O dangling bond, one Si back-bond, near the SiO2/Si(111) interface, 4.2 Å into the a-SiO2 from interface 1 by HISS (remark: one site in one model; one charge is only metastable; the defect moves or rebonds away from this site; a nearby site is lower; a lower state of another sort isn't counted; its rebonding leaves an atom further out short of a bond; the same calculation in HSE06 missed its lab check) => transition level above valence band of Si (0/-1) 2.71 eV
Si4O5N2 on Si(001), Si dangling bond (backed by three Si, a model of the Pb1 centre) with Sb in place of the Si near the interface, 1.1 Å into the Si from interface 2 by HISS (remark: one site in one model; one charge is only metastable; the same calculation in HSE06 missed its lab check) => transition level above valence band of Si (+2/0) -0.08 eV, transition level above valence band of Si (+1/0) -0.42 eV
interstitial hydrogen near the interface between HfSiO4 and Si(001), 0.6 Å into the Si from interface 1, the upper (001) face of Si against HfSiO4, bonded to 1 O at charge +1, bonded to 2 Hf at charge -1 by HSE06 (remark: one site in one model; one charge is only metastable; its depth differs with its charge; this method missed its lab check) => transition level above valence band of Si (+1/0) 1.94 eV, transition level below conduction band of Si (+1/0) -0.82 eV, transition level above valence band of amorphous HfSiO4 (+1/0) 4.71 eV, transition level below conduction band of amorphous HfSiO4 (+1/0) 1.19 eV, transition level above valence band of Si (+1/-1) 1.15 eV, transition level below conduction band of Si (+1/-1) -0.02 eV